compound  space group  functional  result
Ra2CrVO6  Fm-3m  r2SCAN+U  magnetisation 0.00 T
BaCu2SiSe4  I222  r2SCAN+rVV10  volume 25 Å³ per atom